Calculations on the (001) face of tetragonal WPt₈ (I4/mmm) (3.9 Å film) with WC yield a work function of 5.44 eV.

With hybrid DFT (HSE06), we obtain for the (110) face of orthorhombic La₂YNi (Pnma) (8.6 Å film) a work function of 2.84 eV.

Calculations on the (11-20) surface of TiTaZnC (R3m) (9.2 Å film) with hybrid DFT (HSE06) yield a work function of 3.17 eV.

Calculations on the (100) surface of VNi2Ga (I4/mmm) (3.9 Å film) with MGGAC yield a work function of 4.90 eV.